Compound  System  Functional  Remark  Result
In on Zr's site in amorphous Ru50Zr50  mean over sites  PBEsol on r²SCAN geometries  not checked against measurements; a learned potential made the glass; only 1 site gave a value; sites were chosen for an easy hop of the host's atom  binding energy to a neighboring Zr vacancy (positive = attractive) 0.11 eV; migration barrier into a neighboring Zr vacancy 0.33 eV
Ir_Zr substitutional defect in amorphous ZrB2  site-averaged  r2SCAN  not checked against measurements; a learned potential made the glass; some hops don't start from their lowest state; some hops differ from the host atom's; sites were chosen for an easy hop of the host's atom  binding energy to a neighboring Zr vacancy (positive = attractive) 0.09 eV; vacancy-hop activation energy relative to Zr self-diffusion (migration barrier difference minus binding energy) 0.13 eV
Sb_Zr substitutional defect in amorphous Ni50Zr50  site-averaged  RPBE on r²SCAN geometries  not checked against measurements; a learned potential made the glass; only 2 sites gave a value; sites were chosen for an easy hop of the host's atom  binding energy to a neighboring Zr vacancy (positive = attractive) 0.08 eV; migration barrier into a neighboring Zr vacancy 0.32 eV